According to DFT-r2SCAN, Cl2I4Rb2Tc (110) (C2/m) (6.1 Å film) has a surface energy of 0.08 J/m2.